PET-OMat-S (machine-learned potential) gives the (010) surface of Rb2CdSbH (P21/m) (4.7 Å film) a γ_surf of 0.22 J/m2.

PET-OMat-S (machine-learned potential) gives PdNiIn3 (P-3m1) a V/N of 19.5 A^3/atom.